Simulation summary

Task: estimate the r²SCAN result for Fe on Ga's site in GaAl3P4 in P-43m (an ordered alloy).
Answer: distance from the Fe atom to its nearest neighbour, P (charge 0) 2.35 Å, displacement of the Fe atom from the lattice site (charge 0) 0.00 Å, distance from the Fe atom to its nearest neighbour, P (charge -1) 2.35 Å and displacement of the Fe atom from the lattice site (charge -1) 0.00 Å